According to r²SCAN, zirconium ruthenium phosphide (Pnma) has an RMS atomic displacement (Zr, a axis, 298 K) of 0.060 Å, an rms displacement u_rms of Zr along [010] at T = 298 K of 0.071 Å, a root mean square atomic displacement (Zr, ∥ c, 298 K) of 0.058 Å, an RMS atomic displacement (Ru, a axis, 298 K) of 0.063 Å, an rms displacement u_rms of Ru along [010] at T = 298 K of 0.057 Å and a root mean square atomic displacement (Ru, ∥ c, 298 K) of 0.063 Å.
At the r²SCAN level, SiP2O7 (P21/c) shows an RMS atomic displacement (O, a axis, 298 K) of 0.070 Å, an rms displacement u_rms of O along [010] at T = 298 K of 0.069 Å and a root mean square atomic displacement (O, ∥ c, 298 K) of 0.071 Å.
According to r²SCAN+rVV10, Sr2Ag2SbP (P-6m2) has a root mean square atomic displacement (P, ∥ c, 298 K) of 0.122 Å and a u_rms of P perpendicular to c at 298 K of 0.091 Å.
At the r²SCAN+U level, sarcopside ferrous orthophosphate (P21/c) shows an RMS atomic displacement (Fe, a axis, 298 K) of 0.082 Å, an rms displacement u_rms of Fe along [010] at T = 298 K of 0.080 Å, a root mean square atomic displacement (Fe, ∥ c, 298 K) of 0.082 Å, an RMS atomic displacement (P, a axis, 298 K) of 0.072 Å, an rms displacement u_rms of P along [010] at T = 298 K of 0.066 Å and a root mean square atomic displacement (P, ∥ c, 298 K) of 0.071 Å.
According to r²SCAN+rVV10, K5AuO2I2 (Pbam) has an RMS atomic displacement (K, a axis, 298 K) of 0.140 Å, an rms displacement u_rms of K along [010] at T = 298 K of 0.138 Å, a root mean square atomic displacement (K, ∥ c, 298 K) of 0.134 Å, an RMS atomic displacement (Au, a axis, 298 K) of 0.109 Å, an rms displacement u_rms of Au along [010] at T = 298 K of 0.102 Å and a root mean square atomic displacement (Au, ∥ c, 298 K) of 0.102 Å.
According to r²SCAN+U+rVV10, Cs3MnI5 (I4/mcm) has a root mean square atomic displacement (Cs, ∥ c, 298 K) of 0.204 Å, a u_rms of Cs perpendicular to c at 298 K of 0.184 Å, a root mean square atomic displacement (Mn, ∥ c, 298 K) of 0.150 Å, a u_rms of Mn perpendicular to c at 298 K of 0.183 Å, a root mean square atomic displacement (I, ∥ c, 298 K) of 0.194 Å and a u_rms of I perpendicular to c at 298 K of 0.199 Å.
At the r²SCAN level, Ba2CuScO4 (P4/mmm) shows a root mean square atomic displacement (O, ∥ c, 298 K) of 0.095 Å and a u_rms of O perpendicular to c at 298 K of 0.109 Å.
According to r²SCAN, La2ScCrS6 (P21/c) has an RMS atomic displacement (Cr, a axis, 298 K) of 0.079 Å, an rms displacement u_rms of Cr along [010] at T = 298 K of 0.077 Å, a root mean square atomic displacement (Cr, ∥ c, 298 K) of 0.075 Å, an RMS atomic displacement (S, a axis, 298 K) of 0.095 Å, an rms displacement u_rms of S along [010] at T = 298 K of 0.090 Å and a root mean square atomic displacement (S, ∥ c, 298 K) of 0.091 Å.